First-principles data

At the SCAN level, RuRh [No. 166] shows a D(E) averaged from about 0.2 eV below to about 0.2 eV above EF of 0.947 states/eV per atom and an average Fermi velocity of 6.557 10⁵ m/s. At the r²SCAN level, Y₂AlSi₂ [No. 71] ((001) biaxial strain, ε = +0.75%) shows a D(E) averaged from about 0.2 eV below to about 0.2 eV above EF of 0.448 states/eV per atom, an energy relative to the unstrained structure of 1.256 meV/atom and a direction-averaged in-plane stress σip (positive for tension) of 1.328 GPa. According to PBEsol, ε-TaN [No. 189] ((0001) biaxial strain, ε = +3%) (remark: doubtful) has a D(E) averaged from about 0.2 eV below to about 0.2 eV above EF of 0.104 states/eV per atom. At the r²SCAN level, PdNiGe₂ [No. 31] (+1% strain along [001], no Poisson relaxation) shows a D(E) averaged from about 0.2 eV below to about 0.2 eV above EF of 0.312 states/eV per atom, an energy relative to the unstrained structure of 0.831 meV/atom and a uniaxial stress (+ tensile, − compressive) of 1.841 GPa. At the LDA level, HfZr [P-6m2] shows a D(E) averaged from about 0.2 eV below to about 0.2 eV above EF of 0.922 states/eV per atom and an average Fermi velocity of 2.976 10⁵ m/s. At the WC level, NiCu₃ [No. 221] shows a D(E) averaged from about 0.2 eV below to about 0.2 eV above EF of 0.540 states/eV per atom and an average Fermi velocity of 4.401 10⁵ m/s. At the AM05 level, TaNbN₂ [No. 156] shows a D(E) averaged from about 0.2 eV below to about 0.2 eV above EF of 0.252 states/eV per atom and an average Fermi velocity of 3.294 10⁵ m/s. According to PBEsol, W3Ge2Si4 [Cm] (+1.5% biaxial strain in the (001) plane) has a D(E) averaged from about 0.2 eV below to about 0.2 eV above EF of 0.153 states/eV per atom. At the vdW-DF-cx level, In₂AlAs₃ [No. 164] shows a D(E) averaged from about 0.2 eV below to about 0.2 eV above EF of 0.537 states/eV per atom. At the r²SCAN level, Cr₂ZrCN₂ [No. 107] (-3.6% biaxial strain in (001), no Poisson relaxation) shows a D(E) averaged from about 0.2 eV below to about 0.2 eV above EF of 0.434 states/eV per atom, a DOS spin polarization near EF of 61.55 %, a largest local spin magnetic moment μ_spin of 2.746 Bohr magnetons, an energy relative to the unstrained structure of 59.13 meV/atom and a direction-averaged in-plane stress σip (positive for tension) of -27.30 GPa. At the PBEsol+SOC level, W₇Mo [No. 115] (remark: doubtful) shows a D(E) averaged from about 0.2 eV below to about 0.2 eV above EF of 0.381 states/eV per atom. At the PBE level, Fe2Co2PtNi [P4mm] (+1.2% biaxial strain in the (001) plane) shows a D(E) averaged from about 0.2 eV below to about 0.2 eV above EF of 0.699 states/eV per atom, a DOS spin polarization near EF of -58.41 %, a largest local spin magnetic moment μ_spin of 2.813 Bohr magnetons, an energy relative to the unstrained structure of 1.611 meV/atom and a direction-averaged in-plane stress σip (positive for tension) of 1.879 GPa. At the WC level, fluorite-type PtSn₂ shows a D(E) averaged from about 0.2 eV below to about 0.2 eV above EF of 0.343 states/eV per atom and an average Fermi velocity of 9.026 10⁵ m/s. At the PBEsol level, FeCoNi [P3m1] shows a D(E) averaged from about 0.2 eV below to about 0.2 eV above EF of 1.251 states/eV per atom, an average Fermi velocity of 2.417 10⁵ m/s, a DOS spin polarization near EF of -63.15 %, a largest local spin magnetic moment μ_spin of 2.384 Bohr magnetons, an intraband plasma frequency ωp (isotropic average) of 5.696 eV and an ωp (basal plane) of 5.920 eV. At the r²SCAN level, antiperovskite Cr₃GaN shows a D(E) averaged from about 0.2 eV below to about 0.2 eV above EF of 0.927 states/eV per atom. According to PW91, LuIn₂Ga [No. 123] has a D(E) averaged from about 0.2 eV below to about 0.2 eV above EF of 0.397 states/eV per atom, an average Fermi velocity of 7.636 10⁵ m/s, a VRH shear modulus G of 24.76 GPa, a Hill-averaged Young's modulus of 65.16 GPa, an elastic stiffness constant C11 of 93.78 GPa and an elastic stiffness constant C12 of 36.40 GPa. According to vdW-DF-cx, FeNbAs₂Cl₂ [No. 187] (+2% biaxial strain in (0001), no Poisson relaxation) has a D(E) averaged from about 0.2 eV below to about 0.2 eV above EF of 0.600 states/eV per atom, a DOS spin polarization near EF of 24.05 %, a largest local spin magnetic moment μ_spin of 0.435 Bohr magnetons and a direction-averaged in-plane stress σip (positive for tension) of 3.032 GPa. At the PBEsol level, D03 Fe₃Ni shows a D(E) averaged from about 0.2 eV below to about 0.2 eV above EF of 1.201 states/eV per atom, an average Fermi velocity of 2.048 10⁵ m/s, a DOS spin polarization near EF of -63.10 % and a largest local spin magnetic moment μ_spin of 2.633 Bohr magnetons. According to LDA, NbVZn₆ [No. 123] ((001) biaxial strain, ε = -1.5%) has a D(E) averaged from about 0.2 eV below to about 0.2 eV above EF of 0.428 states/eV per atom. At the optB88-vdW level, MoNi3Ge2Si2 [Pm] (on the lattice of CoNi3Ge2Si2) shows a D(E) averaged from about 0.2 eV below to about 0.2 eV above EF of 0.465 states/eV per atom. According to LDA, Sr₂TiNbO₆ [No. 123] has a D(E) averaged from about 0.2 eV below to about 0.2 eV above EF of 0.212 states/eV per atom, a VRH shear modulus G of 114.7 GPa, a Hill-averaged Young's modulus of 289.6 GPa, an elastic stiffness constant C11 of 349.8 GPa, an elastic stiffness constant C12 of 157.3 GPa and an elastic stiffness constant C13 of 102.6 GPa. At the r²SCAN level, TiTaNb2N4 [P4/mmm] (at 4.5 GPa) shows a D(E) averaged from about 0.2 eV below to about 0.2 eV above EF of 0.424 states/eV per atom. At the r²SCAN level, TiAl [P2/m] shows a D(E) averaged from about 0.2 eV below to about 0.2 eV above EF of 0.650 states/eV per atom. At the LDA level, rock-salt ZrC [No. 225] (external pressure of 15 GPa) shows a D(E) averaged from about 0.2 eV below to about 0.2 eV above EF of 0.146 states/eV per atom.